At the r2SCAN+rVV10 level, BeTe [R-3m] shows a mean Bader atomic volume of beryllium of 2.9 Å^3 and a mean Bader atomic volume of tellurium of 44.2 Å^3. According to DFT (r2SCAN), Ga₃AuPd₄Sr₂ [P4̄m2] has a mean Bader atomic volume of strontium of 18.4 Å^3, a mean Bader atomic volume of palladium of 22.7 Å^3, a mean Bader atomic volume of gold of 23.9 Å^3 and a mean Bader atomic volume of gallium of 17.1 Å^3.